| formula | symmetry | functional | theoretical VBM–CBM gap [eV] |
|---|---|---|---|
| As2RuTi6 | P-62m | DFT (r2SCAN) | 0.0 |